| formula | symmetry | system | lab value | functional | remark | result |
|---|---|---|---|---|---|---|
| Zr5RuCo4 | P4/mmm | (101) surface, 9.3 Å film | - | r2SCAN | - | average distance from each atom to its closest neighbor 2.664 angstrom; slab thickness between the outermost nuclei 8.529 angstrom; shortest interatomic distance 2.555 angstrom |
| TiMo2Al2 | - | (100) slab, thickness: approx. 10 Å, indexing: ordered cell, substitution: Ge for outermost Al | - | HSE06 | - | E_vac − EF 4.4 eV |
| L12 TiRh3 | - | Ca substitutional on Rh, 1 in every 24 substituted | - | r2SCAN | - | a-axis lattice constant 3.852 angstrom; mean distance between the dopant and its 12 nearest neighbours 2.830 angstrom; ΔV/V (per-atom volumes) 2.439 % |
| Rb2NaRuF6(110) slab | #225 | film thickness 9.0 Å | - | PBEsol | - | E_vac − EF 3.9 eV |
| VSnO4(110) slab | #109 | film thickness 9.2 Å | - | LDA | - | net magnetic moment μ 0.1 μB/atom |
| Sc5Ir6Sn | #12 | neutral Ir-on-Sc antisite defect (site 2 of 3), 24 atoms per supercell, pure elements as reference | - | HSE06 | doubtful: it includes the strain energy of another functional's geometry | ΔEf 3.7 eV |
| HfZr2Se3Te3 | #8 | two-dimensional crystal, number of layers: 1 | - | mBEEF | - | E_vac − EF 5.2 eV |
| ferrous pyrophosphate (Fe2P2O7) | #12 | neutral O vacancy (site 3 of 3), calculated in a cell of 33 atoms | - | SCAN0 | - | total spin magnetic moment of the cell 24 Bohr magnetons |
| ZrNi2Si2 | #139 | Al substitutional on Ni, 1 in every 10 substituted | - | r2SCAN | - | electronic density of states near the Fermi level (within about 0.4 eV) 0.453 states/eV per atom |
| magnesium nitride (Mg3N2) | #206 | Fe substitutional on Mg, 1 in every 24 substituted | - | r2SCAN+rVV10 | - | total spin magnetic moment of the cell 4 Bohr magnetons; highest spin magnetic moment among all atomic sites 3.165 Bohr magnetons |
| In4GaAlSb6 | #25 | Pb substitutional on In (site 2 of 4), 1 in every 8 substituted | - | r2SCAN+rVV10 | - | electronic density of states near the Fermi level (within about 0.4 eV) 0.403 states/eV per atom |
| 2H-tungsten ditelluride | - | two-dimensional crystal, 2-layer slab | - | LDA | - | computed Eg (direct) 1.004 eV |
| ordered Ba0.5Sr0.5SeO4 | #148 | N substitutional on O (4-fold site), N doping level: 3.12% | - | DD-RSH-CAM | doubtful | computed largest spacing between adjacent energy levels near the Fermi level 5.684 eV |
| Ti2Sn | #194 | Mg substitutional on Sn, 1 in every 12 substituted | - | HSE06 | - | electronic density of states near the Fermi level (within about 0.4 eV) 0.483 states/eV per atom |
| Sc4VRu5 | #123 | neutral Sc-on-Ru antisite defect (site 2 of 3), calculated in a cell of 40 atoms | - | HSE12 | - | electronic density of states near the Fermi level (within about 0.4 eV) 0.379 states/eV per atom |
| NbTi3O8 | Pmm2 | neutral Nb-on-Ti antisite (site 1 of 3), 24-atom cell | - | PBEsol | - | electronic density of states near the Fermi level (within about 0.4 eV) 0.532 states/eV per atom |
| ordered Cu2ZnSi0.5Ge0.5S4 | #38 | - | - | HLE16 | - | computed Eg 1.5 eV |
| Cs3TeO3F3 | #146 | Cl substitutional on O, 1 in every 9 substituted | - | r2SCAN+D3(BJ)-ATM | doubtful: it includes the strain energy of another functional's geometry | substitution energy 0.9 eV |
| ecandrewsite (zinc metatitanate) | - | - | band gap 3.06 eV | HSE06 | - | computed largest spacing between adjacent energy levels near the Fermi level 4.753 eV; computed highest occupied to lowest unoccupied eigenvalue gap 4.753 eV |
| Zr3PdAu2Zn3(10-10) slab | #189 | film thickness 12.9 Å | - | HSE06 | - | computed Eg 0.0 eV |
| Sc3Si | Pnma | (001) surface, 8.4 Å film | - | r2SCAN | - | E_surf 1.4 J m-2 |
| ordered SnPtS3.5Te0.5 | #8 | - | - | r2SCAN | - | a-axis lattice constant 12.51 angstrom; lattice constant b 7.319 angstrom; lattice constant c 7.366 angstrom |
| WGeAs(010) slab | #12 | film thickness 4.9 Å | - | HSE06 | doubtful | E_vac − EF 4.7 eV |
| Hf2ZrNiPd3As4 | Cm | - | - | optB88-vdW | doubtful: it includes the strain energy of another functional's geometry | E_form -0.6 eV atom⁻¹ |